Simulation summary

- La6Bi2AsTe3 (P-1), Pb substituting for Bi, 1 in 6: TM average DOS within approximately ±0.4 eV of the Fermi level 0.434 states/eV per atom
- IrSn₂ (Fm3̄m): GGA-PBEsol ΔE_f -0.31 eV/atom
- Ca₂Cr₃O₈ (C2/m), (110) surface, 15.3 Å thick film: BEEF-vdW average DOS within approximately ±0.2 eV of the Fermi level 0.421 states/eV per atom, spin polarization ratio near the Fermi energy 100 %, largest single-site spin moment (m_max) 2.301 μ_B
- V2Sn2S3Se5 (Cm), sheet, 2 layers: DFT-LDA average DOS within approximately ±0.2 eV of the Fermi level 0.440 states/eV per atom, largest single-site spin moment (m_max) 0.009 μ_B
- RuRh (P-3m1): MACE-MPA-0 (machine-learned potential) ΔE_f 0.00 eV/atom
- Nb3W2Mo2 (R-3m), (10-11) surface, 7.7 Å film: r2SCAN meta-GGA γ_surf 3.38 J m⁻²
- YPt₂Si (Pnma), (100) surface, 3.6 Å thick film: DFT-LDA (remark: doubtful) average DOS within approximately ±0.2 eV of the Fermi level 0.600 states/eV per atom
- Sc₂Zn₃Si (Fmmm), neutral point defect V(Zn) (site 1 of 2), pure-element reservoirs, 36-atom supercell: HSE06 hybrid DFT (remark: doubtful: it includes the strain energy of another functional's geometry) formation energy 1.27 eV
- MgAl2O4 spinel (Fd-3m), Mo substituting for Mg, 1 in 8: DFT-LDA (remark: doubtful: the run may have ended in a false, metastable or unconverged electronic or spin state) calculated maximum bandgap in the neighbourhood of the Fermi energy 4.967 eV, calculated HOMO-LUMO gap 0.048 eV
- Ta2VO6 (C2/m): r²SCAN+rVV10 (remark: doubtful) average electron effective mass 1.52 mₑ
- Ag6Al (C2/m), Au substituting for Ag (next to 11 Ag and 1 Al), 1 in 24: r2SCAN meta-GGA average DOS within approximately ±0.4 eV of the Fermi level 0.260 states/eV per atom
- RuWO₅ (Amm2), (110) surface, 5.4 Å thick film: r2SCAN meta-GGA γ_surf 0.55 J m⁻²